Calculated properties

crystal; case; method; remark; lower limit of log10 of the uptake rate on Mo(110) over that on AlN (550 °C); upper limit of log10 of the uptake rate on Mo(110) over that on AlN (550 °C)
adsorbate-free Mo(110) paired with AlN(0001) bearing one NH2 or NH3 on each surface Al atom in a 3:1 ratio; "initial uptake of MoCl5 after the inhibitor acetylacetone (enol) (100 Pa; a layer with a one-molecule gap in each cell wherever it stays), under 10 Pa of precursor"; transition-state theory on rev-vdW-DF2//r2SCAN+rVV10 (no better than guessing on published processes); "this method missed its lab check on sticking probabilities; first steps on ideal surfaces, not a film's selectivity; the limits are for a further step that takes 1 s or no time; this approach missed its lab check on selectivity; uptake on AlN may be too low; uptake on Mo(110) may be too high"; 1.6; 4.7